underdense amorphous InGaZnO4 of density 4.75 g/cm³, Zn atom (bonded to 4 O and 1 H; to 4 O without the defect; 2.15 Å from the defect) at an O vacancy holding one H (charge -1; as H on metal; the missing O was bonded to 3 In; nearest metals In at 1.6 Å, In at 1.9 Å, In at 2.1 Å, Zn at 3.0 Å and Zn at 3.3 Å) by DFT (r2SCAN) (remark: such values missed their lab check; a learned potential made the glass; it may ionize in a larger cell; metals trap two of the electrons, and in HSE06 such forms are almost never as stable as charge +1) => ⁶⁷Zn quadrupolar coupling constant C_Q -17.7 MHz, EFG asymmetry parameter η 0.20
indium zinc oxide (amorphous, 1 In per 3 Zn), Zn atom (bonded to 4 O at 1.87 to 2.05 Å), quenched sample no. 3, free of defects by HSE06 on r2SCAN geometries (remark: such values missed their lab check; a learned potential made the glass) => ⁶⁷Zn quadrupolar coupling constant C_Q -28.6 MHz
amorphous indium gallium zinc oxide with an atomic ratio of In:Ga:Zn = 1:2:1, Zn atom (bonded to 5 O; to 4 O without the defect; 3.38 Å from the defect) at interstitial H (charge -1; as H on metal; nearest metals Ga at 1.7 Å, In at 2.1 Å, In at 2.4 Å, Zn at 2.8 Å and In at 3.0 Å) by HSE06 on r2SCAN geometries (remark: such values missed their lab check; a learned potential made the glass; usually not the lowest form at this charge; includes a lasting rearrangement of the glass; the sign means little, as η is near 1) => ⁶⁷Zn quadrupolar coupling constant C_Q 24.7 MHz
amorphous indium gallium zinc oxide with an atomic ratio of In:Ga:Zn = 5:1:6, Zn atom (bonded to 4 O; 3.44 Å from the defect) at an O vacancy holding one H (charge -1; as H on metal; the missing O was bonded to 2 In and 2 Zn; nearest metals In at 1.6 Å, In at 1.9 Å, In at 2.5 Å, Zn at 2.5 Å and Zn at 2.8 Å) by HSE06 on r2SCAN geometries (remark: such values missed their lab check; a learned potential made the glass; it may ionize in a larger cell; metals trap two of the electrons, and in HSE06 such forms are almost never as stable as charge +1; includes a lasting rearrangement of the glass; the sign means little, as η is near 1) => ⁶⁷Zn quadrupolar coupling constant C_Q 14.9 MHz
amorphous indium gallium zinc oxide with an atomic ratio of In:Ga:Zn = 1:1:2, Zn atom (bonded to 4 O; 3.69 Å from the defect) at an O vacancy (charge 0; the missing O was bonded to 3 In and 1 Zn; nearest metals In at 1.8 Å, Zn at 1.8 Å, In at 2.2 Å, In at 2.9 Å and Zn at 3.7 Å) by HSE06 on r2SCAN geometries (remark: such values missed their lab check; a learned potential made the glass) => ⁶⁷Zn quadrupolar coupling constant C_Q -38.3 MHz
indium zinc oxide (amorphous, 1 In per 1 Zn), Zn atom (bonded to 4 O at 1.94 to 2.10 Å), quenched sample no. 3, free of defects by DFT (r2SCAN) (remark: such values missed their lab check; a learned potential made the glass; the sign means little, as η is near 1) => ⁶⁷Zn quadrupolar coupling constant C_Q 24.0 MHz, EFG asymmetry parameter η 0.94
indium zinc oxide (amorphous, 1 In per 5 Zn), Zn atom (bonded to 4 O; 3.88 Å from the defect) at an O vacancy (charge 0; the missing O was bonded to 1 In and 3 Zn; nearest metals Zn at 1.6 Å, Zn at 1.7 Å, In at 2.2 Å, Zn at 2.6 Å and Zn at 3.1 Å) by HSE06 on r2SCAN geometries (remark: such values missed their lab check; a learned potential made the glass; the sign means little, as η is near 1) => ⁶⁷Zn quadrupolar coupling constant C_Q -15.8 MHz
gallium zinc oxide (amorphous, 1 Ga per 5 Zn), Zn atom (bonded to 4 O; 3.48 Å from the defect) at interstitial H (charge +1; as a hydroxyl; nearest metals Zn at 2.4 Å, Zn at 2.4 Å, Zn at 2.6 Å, Zn at 2.8 Å and Zn at 2.8 Å) by DFT (r2SCAN) (remark: such values missed their lab check; a learned potential made the glass; includes a lasting rearrangement of the glass) => ⁶⁷Zn quadrupolar coupling constant C_Q 23.6 MHz, EFG asymmetry parameter η 0.22
amorphous In-Ga-Zn oxide (In:Ga:Zn = 4:1:1), Zn atom (bonded to 4 O; 3.04 Å from the defect) at an O vacancy (charge +2; the missing O was bonded to 3 In and 1 Ga; nearest metals In at 2.2 Å, Ga at 2.2 Å, In at 2.4 Å, In at 2.7 Å and Zn at 3.0 Å) by LAK on r2SCAN geometries (remark: such values missed their lab check; a learned potential made the glass; includes a lasting rearrangement of the glass) => ⁶⁷Zn quadrupolar coupling constant C_Q 26.7 MHz
amorphous indium gallium zinc oxide with an atomic ratio of In:Ga:Zn = 1:3:2, Zn atom (bonded to 5 O; to 4 O without the defect; 3.98 Å from the defect) at an O vacancy (charge +2; the missing O was bonded to 2 In and 1 Zn; nearest metals In at 2.2 Å, In at 2.5 Å, Zn at 2.7 Å, Ga at 3.4 Å and Ga at 3.5 Å) by DFT (r2SCAN) (remark: such values missed their lab check; a learned potential made the glass; includes a lasting rearrangement of the glass) => ⁶⁷Zn quadrupolar coupling constant C_Q -18.9 MHz, EFG asymmetry parameter η 0.75
amorphous In-Ga-Zn oxide (In:Ga:Zn = 1:3:6), Zn atom (bonded to 3 O and 1 H; to 4 O without the defect; 1.84 Å from the defect) at an O vacancy holding two H (charge 0; as two H on metals; the missing O was bonded to 1 Ga and 3 Zn; nearest metals Ga at 1.9 Å, Zn at 2.0 Å, Zn at 2.0 Å, Zn at 2.3 Å and Ga at 3.4 Å) by HSE06 on r2SCAN geometries (remark: such values missed their lab check; a learned potential made the glass; the sign means little, as η is near 1) => ⁶⁷Zn quadrupolar coupling constant C_Q -24.9 MHz
amorphous Ga-Zn oxide (Ga:Zn = 1:1), Zn atom (with a share of the trapped electrons; neighbours O at 1.98, 1.98 and 2.29 Å; nearest metal Zn at 2.51 Å; 2.93 Å from the defect) at interstitial H (charge -1; as a hydroxyl; nearest metals Ga at 2.3 Å, Zn at 2.5 Å, Zn at 2.8 Å, Zn at 2.9 Å and Zn at 3.0 Å) by HSE06 on r2SCAN geometries (remark: such values missed their lab check; a learned potential made the glass; metals trap two of the electrons, and in HSE06 such forms are almost never as stable as charge +1; includes a lasting rearrangement of the glass) => ⁶⁷Zn quadrupolar coupling constant C_Q 24.9 MHz, EFG asymmetry parameter η 0.62